Simulation summary

DFT (r2SCAN) gives orthorhombic Hf3Fe2Rh3Sn3 in Imm2, no. 44 a formation enthalpy of -0.60 eV per atom.